First-principles data

optB88-vdW//r2SCAN+rVV10 gives the reaction O-H* + HfCp(NMe2)3 → O-Hf(C5H5)(NMe2)2* + HNMe2 (HfCp(NMe2)3 = (cyclopentadienyl)tris(dimethylamido)hafnium) at a full inhibitor layer of pyrrole (bound by pyrrole + OH* → C4H4N* + H2O; 3.3 per nm²), less one molecule per cell, on amorphous HfO2 film surface with an areal OH density of 6.7/nm² (lateral cell area: 1.19 nm²) (remark: not checked against measurements; an unconfirmed saddle; one patch of a glass that a learned potential made) a saddle-point energy relative to the isolated reactants of -0.01 eV, an activation barrier relative to the adsorbed state of 1.64 eV and a ΔE‡ shift of the TS level by the inhibitor (inhibited − uninhibited, best site on each) of 1.72 eV.
HSE06 on r2SCAN geometries gives a Zn atom (bonded to 5 O; 3.84 Å from the defect) at an O vacancy (charge +2; the missing O was bonded to 2 In, 1 Ga and 1 Zn; nearest metals Zn at 1.9 Å, Ga at 2.0 Å, In at 2.3 Å, In at 3.1 Å and In at 3.6 Å) in amorphous InGaZnO4 of low density (5.24 g/cm³) (remark: such values missed their lab check; a learned potential made the glass; includes a lasting rearrangement of the glass) a ⁶⁷Zn quadrupolar coupling constant C_Q of 8.1 MHz.